First-principles data

When unstrained CuO2Y (phase not stated) is measured, the optical gap is 3.5 eV. PBE0 predicts that 2H-CuO2Y [P63/mmc, hexagonal] (-0.8% (10-10) biaxial strain) has a theoretical band gap of 4.7 eV. GGA-PBEsol predicts that Si7Sn [P3m1, trigonal] (-2.4% strain along the [1-100] axis, no transverse cell relaxation) has a theoretical band gap of 0.0 eV.